According to HSE06 ΔSCF on r2SCAN geometries, Mg on B's site next to interstitial H in h-BN [P63/mmc] (at the measured lattice, charge 0, atom: Mg with 4 N at 1.91 to 2.16 Å and 1 H at 2.00 Å, part of the defect) (remark: such values missed their lab check, which had only other elements; the frozen core may make Mg's shifts 10 to 20% too large) has a core-level Mg 2p binding-energy shift (relative to Mg on B's site at charge -1) of 2.48 eV. According to PBEsol ΔSCF on r2SCAN geometries, the Mg(Si)-Zr(Si) associate in alpha-quartz silicon(IV) oxide (charge -2, atom: Mg with 4 O at 1.87 to 1.92 Å, part of the defect) (remark: such values missed their lab check, which had only other elements; the frozen core may make Mg's shifts 10 to 20% too large) has a core-level Mg 2p binding-energy shift (relative to Mg on Si's site at charge -2) of 0.14 eV. At the r2SCAN ΔSCF level, the Mg(In)-Si(In) associate in indium monophosphide (InP) (charge 0, atom: Mg with 4 P at 2.49 to 2.58 Å, part of the defect) (remark: such values missed their lab check, which had only other elements; one k-point can split like atoms by about 0.3 eV; the frozen core may make Mg's shifts 10 to 20% too large) shows a core-level Mg 2p binding-energy shift (relative to Mg on In's site at charge -1) of 0.39 eV, an initial-state part of the Mg 2p shift (relative to Mg on In's site at charge -1) of 0.39 eV and a final-state (screening) part of the Mg 2p shift (relative to Mg on In's site at charge -1) of 0.00 eV.